Simulation summary

- isolated slab with 6 metal-atom layers built from bulk ferroelectric Pca21 Hf<sub>0.5</sub>Zr<sub>0.5</sub>O<sub>2</sub> in the (100) orientation, P along c, Hf and Zr ordered on alternate planes, F substituted for 2 O per 26 Å² on each face, 2 F per O removed: r2SCAN on r2SCAN+rVV10 geometries (remark: not checked against measurements) E<sub>surf</sub> (mean of both faces, relative to the crystal and free HF and H2O at 0 K) -1.24 J/m^2, excess energy over the bulk monoclinic (P21/c) polymorph and free HF and H<sub>2</sub>O molecules at 0 K -273.5 meV per cation, E(parent bulk) − E(monoclinic P21/c bulk) 54.6 meV per cation, total-energy change per oxygen atom of the bare film replaced by 2 F, with uptake of HF and release of H<sub>2</sub>O (exothermic if negative) -2.259 eV, electron potential energy in vacuum outside the positive polar surface minus that outside the negative one -0.11 eV
- isolated slab with 6 metal-atom layers built from bulk ferroelectric Pca21 ZrO<sub>2</sub> in the (011) orientation, polar c axis, F⁻ adsorption on the positive face and F-for-O substitution on the negative face, 1 of each per 38 Å² surface cell: r2SCAN on r2SCAN+rVV10 geometries (remark: not checked against measurements) E<sub>surf</sub> (mean of both faces, relative to the crystal and free HF and H2O at 0 K) 0.90 J/m^2, excess energy over the bulk monoclinic (P21/c) polymorph and free HF and H<sub>2</sub>O molecules at 0 K 403.7 meV per cation, E(parent bulk) − E(monoclinic P21/c bulk) 50.0 meV per cation, electron potential energy in vacuum outside the positive polar surface minus that outside the negative one 1.87 eV
- a free-standing (100) film of 3 cation layers cut from polar orthorhombic (Pca21) HfO2, polar axis c, bare: HSE06 on r2SCAN+rVV10 geometries (remark: not checked against measurements; it may have no barrier to the lower form; only metastable) E<sub>surf</sub> (mean of both faces) 2.32 J/m^2, E<sub>rel</sub> (reference: bulk monoclinic P21/c) 1291.7 meV per cation, absolute electrostatic potential energy difference between the vacuum regions on either side of the slab 0.00 eV
- substrate-free (-201) film of beta-Ga<sub>2</sub>O<sub>3</sub> (C2/m) made up of 6 cationic layers, indexed on a 12.2 × 3.0 × 5.8 Å cell, 2×1 cell, with 1 × (O replaced by 2 F) on each face per 45 Å² cell: LDA on r2SCAN+rVV10 geometries (remark: not checked against measurements) E<sub>surf</sub> (mean of both faces, relative to the crystal and free HF and H2O at 0 K) 0.47 J/m^2, energy relative to the bulk β (C2/m) phase and free HF and H2O at 0 K 108.4 meV per cation, total-energy change per oxygen atom of the bare film replaced by 2 F, with uptake of HF and release of H<sub>2</sub>O (exothermic if negative) -1.708 eV, absolute electrostatic potential energy difference between the vacuum regions on either side of the slab 0.00 eV
- free-standing TiO<sub>2</sub>(100) thin film (rutile, P42/mnm, 6 cation layers), 2×2 slab model with a 54 Å² cross section, 3 HCl added to each of its two faces: PBEsol on r2SCAN+rVV10 geometries (remark: not checked against measurements) E<sub>surf</sub> (mean of both faces, relative to the crystal and free HCl at 0 K) 0.09 J/m^2, reaction energy per HCl taken up by the bare film (negative if exothermic) -0.815 eV